| crystal | symmetry | case | method | work function φ [eV] |
|---|---|---|---|---|
| CuAl4 | Immm | (001) surface, 21.1 Å film | r2SCAN | 3.99 |
| NbW | Cmmm, No. 65 | (0 1 0) facet, 13.5 Å thick film | PBE | 4.58 |
| LaAl3 | - | (0001) film, about 9 Å thick, with Au for the outermost Al | r²SCAN+rVV10 | 3.67 |
| ZrHfSi2 | P21/m | (010) surface, 5.6 Å film | r2SCAN | 3.77 |
| half-Heusler ScNiSb | F-43m, No. 216 | (1 1 0) facet, 6.4 Å thick film | PBEsol | 4.05 |
| Bi3Se2S | P-3m1 | (11-20) surface, 9.0 Å film | PBEsol | 3.86 |
| MgAl2 | P-3m1, No. 164 | (11-20) facet, 7.4 Å thick film | LDA | 3.79 |
| HfZrCN | P4/mmm, No. 123 | (1 1 0) facet, 4.6 Å thick film | PBEsol | 2.71 |